Formula & Symmetry & System & Theory & Remark & Result \\
\hline
BiSbSeTe2 & P2/m & -0.75% uniaxial strain along [010] & HSE06+D3(BJ) & - & computed lowest direct bandgap 0.216 eV; strain energy 0.342 meV/atom; uniaxial stress σ (positive in tension) -0.499 GPa \\
CuAl4InO8 & R3m & - & r2SCAN+D3(BJ) & - & enthalpy of formation -2.6 eV per atom \\
Zr2P2O & C2/m & -3% (100) biaxial strain & DFT-r2SCAN & without LO-TO splitting & maximum zone-center phonon frequency (no LO-TO splitting) 599 1/cm \\
CdZn3O4 & P-4m2 & - & DFT-PBEsol & without LO-TO splitting & maximum zone-center phonon frequency (no LO-TO splitting) 521 1/cm \\
Ba2Sr2Li3AgAs4 & Imm2 & - & RS-DDH+SOC & - & computed bandgap energy 1.3 eV \\
Cs2NaAlBr6 & Fm-3m & - & DFT-PBEsol & - & incompressibility 19 GPa \\
Cd3ZnS3Te & Pm & - & MACE-MPA-0+D3(BJ) (machine-learned potential) & - & incompressibility 54 GPa \\
VZr2Se2S4 & C2/m & - & HSE06+D3(BJ) & doubtful: the cell isn't fully relaxed & enthalpy of formation -1.5 eV per atom \\
Sr2SiSe5 & Cm & - & DFT (LDA) & - & harmonic average of the effective mass of holes over crystal directions 0.417 m₀ \\
K2TaRuO6 & Fm-3m & - & BLYP & not the ground state & magnetic moment 0.1 Bohr magnetons per atom \\
Mg2Cd3Se3S2 & Cm & - & DFT-PBEsol & - & average distance d_avg from Se to the 4 nearest atoms 2.601 angstrom; average distance d_avg from S to the 4 nearest atoms 2.504 angstrom \\
Ag2CdSiS3Te & Cm & - & DFT-HSE06 & - & enthalpy of formation -0.5 eV per atom \\
ordered In0.6Al0.4Sb & I-4m2 & - & DFT-PBEsol & - & enthalpy of formation -0.1 eV per atom \\
KCdSb & P63/mmc & - & DFT-PBEsol & - & volume per atom 34 A^3/atom \\
SrPd2SiAs & I4mm & with the lattice vectors of SrPd2SiP & DFT-r2SCAN & - & electronic density of states near the Fermi level (within about 0.2 eV) 0.403 states/eV per atom \\
GeBiTe2Se & C2 & +0.5% biaxial strain in the (001) plane & HSE06+D3(BJ) & - & computed lowest direct bandgap 0.442 eV; strain energy 0.372 meV/atom; ⟨σ∥⟩ (tension positive) 0.397 GPa \\
TaNbV2C2 & P3m1 & - & MACE-MPA-0 (machine-learned potential) & - & incompressibility 238 GPa \\
BaAuIn2Ge & I4mm & on the lattice of BaAuAl2Ge & DFT-r2SCAN & - & ⟨dNN⟩ 2.735 angstrom; ⟨d⟩ from the In site to its 4 NNs 2.745 angstrom \\
BaYCuSe3 & Cmcm & - & PET-MAD-S 1.6 (machine-learned potential) & - & enthalpy of formation -1.9 eV per atom \\
Ga4NP2Sb & P3m1 & - & DFT-HSE06 & - & volume per atom 20 A^3/atom \\
Pt3S4O2 & R3 & - & HSE06+D3(BJ) & - & enthalpy of formation -0.4 eV per atom \\
Hg3ZnS2Se2 & Cmm2 & - & B1WC & - & volume per atom 25 A^3/atom \\
In2Al2PAs3 & P-4m2 & on the lattice of In2Al2PSb3 & DFT-HSE06 & - & computed bandgap energy 0.5 eV \\
PbO2 & C2/m & +1% [010] uniaxial strain & DFT-r2SCAN & - & maximum first-shell Pb–neighbour separation r_max 2.218 angstrom; average Poisson strain -0.454 % \\